{"compound": "FePr4Sn8", "space_group": "Pmm2", "method": "r²SCAN", "ρ [g/cm^3]": 7.32, "decomposition energy (negative if stable) [meV per atom]": 26, "N(EF) [per eV per atom]": 0.34}
{"compound": "N2TaY(112)", "space_group": "Pnma", "method": "r²SCAN", "surface energy γ [J m⁻²]": 1.69}
{"compound": "Hf3InC", "space_group": "Pm-3m", "method": "r²SCAN", "G [GPa]": 83.1, "Young's modulus of elasticity [GPa]": 211}
{"compound": "AlCuMo2O8", "space_group": "C2/c", "method": "r²SCAN", "V/N [Å³ per atom]": 10.3}